DFT results

- CoPt2Ni2Si4 (P3m1), (11-20) surface, 7.8 Å film: DFT-r2SCAN density of states within about 0.2 eV of the Fermi energy 0.600 states/eV per atom
- D022 Pd3V(100) surface, 7.6 Å thick film: v2-sregTM (remark: not the ground state) density of states within about 0.2 eV of the Fermi energy 0.902 states/eV per atom, near-EF spin polarization 37.97 %, maximum spin magnetic moment on a single atom 1.480 μ_B
- Sc2HfRu3 (P4/mmm), (101) surface, 9.1 Å film: DFT-PBEsol density of states within about 0.2 eV of the Fermi energy 0.817 states/eV per atom
- Au2CuTa, (110) slab, ~8 Å thick, outermost Au replaced by Li: DFT-r2SCAN density of states within about 0.2 eV of the Fermi energy 0.664 states/eV per atom
- NbTi2SiC4 (P3m1), (11-20) surface, 6.5 Å film: r²SCAN+SOC density of states within about 0.2 eV of the Fermi energy 0.388 states/eV per atom
- NbRh(101) surface (P4/mmm, #123), 11.4 Å thick film: DFT-r2SCAN (remark: doubtful: the cells may differ in a second way, such as a distortion that only some of them made, so their differences needn't come from the stated change) density of states within about 0.2 eV of the Fermi energy 0.659 states/eV per atom
- C4HfZr4 (I4/m, #87): DFT-r2SCAN density of states within about 0.2 eV of the Fermi energy 0.248 states/eV per atom
- BaPtIn3 (P4/nmm), (100) surface, 4.8 Å film: DFT-HSE06 (remark: doubtful) density of states within about 0.2 eV of the Fermi energy 0.448 states/eV per atom
- AgO3Se (P2_1/m, #11), two-dimensional structure, 2-layer stack: r²SCAN+rVV10 density of states within about 0.2 eV of the Fermi energy 0.597 states/eV per atom
- AlLa3O (Cmcm, #63): MS-PBEl density of states within about 0.2 eV of the Fermi energy 0.846 states/eV per atom
- Ge4La2PdRh (Amm2, #38): DFT-HSE06 density of states within about 0.2 eV of the Fermi energy 0.387 states/eV per atom
- TiSnSe4 (C2/m), sheet, 4 layers: HSE12 density of states within about 0.2 eV of the Fermi energy 0.178 states/eV per atom
- C2N2NbZr3(11-20) surface (P-6m2, #187), 7.9 Å thick film: DFT-r2SCAN density of states within about 0.2 eV of the Fermi energy 0.445 states/eV per atom
- TaFeB4 (P6/mmm): DFT-HSE06 (remark: doubtful: the cells may be in different spin or electronic states, so their differences needn't come from the stated change) density of states within about 0.2 eV of the Fermi energy 0.232 states/eV per atom
- Mo2Si6Ta(100) surface (C2/m, #12), 11.8 Å thick film: DFT (LDA) density of states within about 0.2 eV of the Fermi energy 0.355 states/eV per atom
- AlCuGa(100) surface (P4/nmm, #129), 10.2 Å thick film: BEEF-vdW (remark: doubtful) density of states within about 0.2 eV of the Fermi energy 0.286 states/eV per atom
- CrPd3Ti4 (P4/mmm, #123): DFT-HSE06 density of states within about 0.2 eV of the Fermi energy 0.897 states/eV per atom
- BiHfZr(110) surface (I4mm, #107), 10.6 Å thick film: r²SCAN+SOC density of states within about 0.2 eV of the Fermi energy 1.083 states/eV per atom
- TiCoNiCu, (110) film, about 8 Å thick, with Mo for the outermost Cu: HISS density of states within about 0.2 eV of the Fermi energy 0.472 states/eV per atom
- PtTi4Zn (P4/mmm, #123): WC density of states within about 0.2 eV of the Fermi energy 0.736 states/eV per atom
- Ni4P2Zr(001) surface (P4_2/mnm, #136), 8.9 Å thick film: DFT-r2SCAN density of states within about 0.2 eV of the Fermi energy 0.727 states/eV per atom
- Mn4GaAl5 (C2/m), (100) surface, 5.9 Å film: DFT-r2SCAN density of states within about 0.2 eV of the Fermi energy 0.456 states/eV per atom, near-EF spin polarization -9.05 %, maximum spin magnetic moment on a single atom 4.072 μ_B
- CSiZr2(100) surface (Pmn2_1, #31), 6.4 Å thick film: DFT-PBEsol density of states within about 0.2 eV of the Fermi energy 0.469 states/eV per atom
- Pt4Rh, (110) slab, slab thickness ca. 9 Å, Miller indices {210} in the underlying cubic lattice, Pd substitution at the outermost Pt positions: DFT (LDA) density of states within about 0.2 eV of the Fermi energy 1.781 states/eV per atom
- IST(100) surface (Immm, #71), 4.3 Å thick film: r²SCAN+SOC (remark: doubtful) density of states within about 0.2 eV of the Fermi energy 0.479 states/eV per atom
- Pt2Ag3 (R-3m): DFT-PBEsol density of states within about 0.2 eV of the Fermi energy 0.371 states/eV per atom, Hill shear modulus 58.28 GPa, Hill Young's modulus EH 157.9 GPa, C11 310.4 GPa, C12 134.5 GPa, C13 120.6 GPa
- Y3Sc7 (C2/m), (100) surface, 8.3 Å film: DFT-HSE06 density of states within about 0.2 eV of the Fermi energy 1.546 states/eV per atom
- lithium hexachloroiridate(IV) (R-3, #148): PBEsol+SOC density of states within about 0.2 eV of the Fermi energy 0.495 states/eV per atom, maximum spin magnetic moment on a single atom 0.153 μ_B, maximum magnitude of the site-projected orbital moment 0.246 μ_B
- Pt4Au (I4/m), (101) surface, 10.0 Å film: DFT-r2SCAN density of states within about 0.2 eV of the Fermi energy 1.373 states/eV per atom
- Ba2IrO3 (Immm), (010) surface, 6.0 Å film: DFT-PBEsol density of states within about 0.2 eV of the Fermi energy 0.633 states/eV per atom
- AlNb2Ta (P4/mmm, #123): r²SCAN+SOC density of states within about 0.2 eV of the Fermi energy 0.601 states/eV per atom
- CaCo2PSi(100) surface (I4mm, #107), 7.6 Å thick film: DFT-PBEsol density of states within about 0.2 eV of the Fermi energy 0.789 states/eV per atom